Computed values

molybdenum disilicide (MoSi$_{2}$) in I4/mmm, tetragonal, Mo_Si-V_Si pair
functional: PBEsol + transition-state theory with r2SCAN vibrations
remark: the same calculation in r2SCAN missed its lab check on diffusion in compounds; uses lower magnetic states in which it wasn't relaxed
log10 of the defect's own diffusion coefficient in cm²/s at 300 °C (in the basal plane): -13.5

missing niobium atom on the C40 NbSi$_{2}$(11-20) surface terminated by both niobium and silicon, ideal surface with the energetically preferred termination
functional: PBEsol + transition-state theory with r2SCAN vibrations
remark: the same calculation in r2SCAN missed its lab check on pure metals' adatoms; a lower path may exist; may not be converged with the cell's size; this ideal face wouldn't be stable in equilibrium
log10 of the defect's own diffusion coefficient in cm²/s at 300 °C (across [001]): -19.6
log10 of the surface mass-transport diffusivity δD in cm³/s at 100 °C (across [001], stoichiometric crystal): -42.3
log10 of the surface mass-transport diffusivity δD in cm³/s at 300 °C (across [001], stoichiometric crystal): -30.0
log10 of the surface mass-transport diffusivity δD in cm³/s at 400 °C (across [001], stoichiometric crystal): -26.6